Calculated properties

Compound	System	Method	Remark	Surface segregation energy from an interstitial site in bulk Cu, solute at its most stable site on either fracture surface (negative if bound) [eV]
B at the Σ5 (001) twist grain boundary in fcc Cu	one solute per 0.64 nm² of boundary area	r2SCAN meta-GGA	not checked against measurements	-0.93